| Crystal | Case | Method | Remark | Result |
|---|---|---|---|---|
| hydrogen at the coincidence-lattice interface of molybdenum (110) with the titanium-terminated (111) face of TiN | most stable site, solute coverage 1 atom per 0.98 nm², 14:13 coincidence cell, 0.8° rotation, TiN strained 0.2% and -2.7% | r2SCAN | an idealized interface, with no sites tried inside the TiN | distance between the hydrogen solute and its closest titanium neighbor 1.98 angstrom; distance between the hydrogen solute and its closest molybdenum neighbor 1.99 angstrom; Bader partial charge of the H impurity atom -0.65 e; Voronoi cell volume of the H solute 9.2 Å^3 |
| interstitial H at the (011) twin grain boundary in C54-phase TiSi2 | most stable site, one solute atom per 1.13 nm², with a the shortest axis and c the longest | r2SCAN | - | distance between the hydrogen solute and its closest titanium neighbor 1.83 angstrom; distance between the hydrogen solute and its closest silicon neighbor 1.92 angstrom; Bader partial charge of the H impurity atom -0.53 e; Voronoi cell volume of the H solute 9.3 Å^3 |